Simulation summary

Formula & System & Method & Remark & Result \\
\hline
In_Ta defect at a depth of 3.7 Å in N-terminated ε-TaN(10$\bar{1}$1) & - & r2SCAN+rVV10 on rescaled rev-vdW-DF2 geometries & the same calculation in rev-vdW-DF2 missed its lab check on pure metals; metastable, as a structure with a displaced host atom lies lower & reaction energy of In-for-Ta substitution by InH$_{3}$ gas, with 3/2 H$_{2}$(g) and solid Ta as by-products 3.08 eV \\
dissociation of adsorbed SiH$_{2}$I$_{2}$ into adsorbed SiHI$_{2}$ and H on the Br-covered, Si-terminated TaSi$_{2}$(10$\bar{1}$2) surface (7.9 Br nm⁻²) & supercell area of 1.53 nm² & harmonic transition-state theory on r2SCAN+rVV10//rev-vdW-DF2 & the same calculation in rev-vdW-DF2 missed its lab check on clean surfaces' barriers; the surface itself rearranges; the layer has a lower arrangement that the search missed; the layer rearranges into a higher form than its reference, and a lower one may exist; may include a further rebuilding of the surface; the barrier may be far too high, as the top wasn't joined to the reactant; no saddle, as the path falls straight to the products & log10 of the reverse rate constant in s⁻¹ at 300 °C, per site at unit coverages -2.7 \\